Calculated properties

crystal  system  method  remark  shortest pseudocubic lattice parameter [Å]  intermediate pseudocubic lattice parameter [Å]  longest pseudocubic axis [Å]
monoclinic (P21/c) Hf0.75Zr0.25O2 with Si on 6.25% of the cation sites  stress-free, one quasi-random Hf23Zr7Si2O64 cell  LDA  not checked against measurements  5.064  5.072  5.271
monoclinic P21/c Hf₀.₂₅Zr₀.₇₅O₂ with 6.25% cation-site Ca doping and 3.12% of O sites vacant for charge compensation  unstressed, disorder represented by a single Zr₂₃Hf₇Ca₂O₆₂ quasirandom cell  r2SCAN+rVV10  not checked against measurements  5.134  5.233  5.299
polar orthorhombic (Pca21) Hf₀.₅Zr₀.₅O₂ with Sr on 3.12% of the cation sites and compensating vacancies on 1.56% of the O sites  coherent with the (001) plane of the polar phase at +3% biaxial strain, in its own most stable orientation, one SQS supercell (Zr₁₆Hf₁₅SrO₆₃)  r2SCAN+rVV10  not checked against measurements  4.962  5.197  5.420